DFT results

When a Cl atom (bonded to In of the surface) of reacted HCl (split into Cl (on In) and H (on O)) on fluorinated bixbyite In2O3(111) with a bridging fluorine density of 3.4 × 10¹⁴ cm⁻² (θ = 0.56 nm⁻²) is calculated with HSE06 ΔSCF on r²SCAN+rVV10 geometries (remark: its lab check passed, but had no case like this; other products may be lower), the Cl 2p3/2 binding energy (referenced to the vacuum level of the adsorbate-free surface, calibrated to one measured line) is 203.92 eV. We ran HSE06 ΔSCF on r²SCAN+rVV10 geometries on a surface Cl atom (bonded to Zn of the adsorbate; 2.7 Å above the adsorbate-free surface's top heavy atom) beside reacted ZnMe2 (split into CH3ClZn (with Cl from the slab, with no bond to the surface) and CH3 (on Si)) on silicon (100) surface in the 2×1 reconstruction with one chlorine atom bonded to each dimer atom (θ = 0.85 nm⁻²) (remark: its lab check passed, but had no case like this; other products may be lower) and found that its Cl 2p3/2 binding energy (referenced to the vacuum level of the adsorbate-free surface, calibrated to one measured line) is 204.14 eV.